DFT results

| compound | symmetry | system | method | remark | ionization potential [eV] | measured |
|---|---|---|---|---|---|---|
| CsKF2 | P4/mmm | (110) surface, 8.8 Å film | PBE+D3 | - | 4.90 | - |
| Cd2HgSSe2 | #44 | (100) facet, 8.5-Å-thick slab | PBE+D3(BJ) | - | 5.60 | - |
| KH | #225 | (110) facet, 4.0-Å-thick slab | LAK | - | 3.75 | - |
| ordered Ga0.5Al0.5P | #156 | (11-20) facet, 5.8-Å-thick slab | HSE06@PBE | - | 6.18 | - |
| VMoO5 | #85 | two-dimensional structure, layer count 1 | HSE06 | doubtful: this k-mesh is coarse for a metal | 7.72 | - |
| SnPtS4 | #10 | two-dimensional structure, layer count 2 | PBE+D3(BJ) | - | 6.09 | - |
| scheelite-type CaSeO4 | - | (001) facet, 8.7-Å-thick slab | HSE06@PBE | - | 8.97 | - |
| zinc-blende SnC | - | (110) facet, 9.0 Å layer with hydrogen surface passivation | HSE06@PBE | - | 4.97 | - |
| SiO2 | - | (001) film, about 9 Å thick | HSEsol | - | 9.42 | - |
| YInScAlN4 | #8 | (010) facet, 5.3-Å-thick slab | PBE | - | 3.88 | - |
| Hg2SSe | P63mc | (10-10) surface, 7.5 Å film | HSE06 | - | 5.99 | - |
| zinc-blende InSb | - | (110) facet, 7.0-Å-thick slab | PBE | - | 4.59 | ionisation energy 4.84 eV (single crystal, (110) face, 1x1 surface) |
| CdSiNSb | P3m1 | (11-20) surface, 7.8 Å film | PBEsol | - | 4.86 | - |
| SnSi2Ge3 | #119 | (100) facet, 6.1 Å layer with hydrogen surface passivation | PBE | - | 4.45 | - |
| ordered Mg0.5Zn0.5O | #156 | (11-20) facet, 9.9-Å-thick slab | revPBE | - | 5.59 | - |
| CdO | F-43m | (110) surface, 5.4 Å film | r2SCAN | - | 5.66 | - |
| wurtzite ZnTe | #186 | (11-20) facet, 10.7-Å-thick slab | PBEsol | - | 5.29 | ZnTe (F-43m): ionisation energy 5.79 eV |
| In3PAs2 | P3m1 | (11-20) surface, 6.5 Å film | LDA | - | 5.19 | - |
| ordered In0.8Ga0.2As0.4Sb0.6 | #160 | (11-20) facet, 8.9-Å-thick slab | r2SCAN | - | 4.89 | - |
| CdZnNCl | #160 | (11-20) facet, 3.5-Å-thick slab | PBEsol | - | 5.71 | - |
| AgO4I | #121 | (100) facet, 5.2-Å-thick slab | r2SCAN | - | 7.10 | - |
| ordered CdSe0.5S0.5 | #31 | (100) facet, 4.3-Å-thick slab | revTPSS | - | 5.89 | - |
| alpha-cristobalite-like CO2 | - | (001) facet, 9.9-Å-thick slab | PBE | - | 9.15 | - |
| cubic ScN | - | (001) facet, 6.8-Å-thick slab | PBE0 | - | 4.40 | - |
| GaAlN2 | P4/mmm | (110) surface, 14.5 Å film | PBE0@PBE | - | 5.49 | - |
| LaYSc2O6 | Cm | (010) surface, 5.2 Å film | TPSS | - | 4.26 | - |
| KO3Br | #160 | (11-20) facet, 9.1-Å-thick slab | PBEsol | - | 6.45 | - |
| HfTiO4 | P2/c | (010) surface, 11.2 Å film | PBE | - | 7.66 | - |
| ZnGeN2 | #160 | (11-20) facet, 8.1-Å-thick slab | PBE | - | 5.47 | - |
| InP | - | film with its surfaces parallel to the (110) planes, thickness ≈ 8 Å, Bi substituted for the outermost P | PW91 | - | 3.62 | - |
| SrCdSnH2 | #156 | (11-20) facet, 14.2-Å-thick slab | RPBE | - | 3.76 | - |
| In3Se2S | Cm | sheet, 2 layers | PBE+D4 | - | 5.77 | - |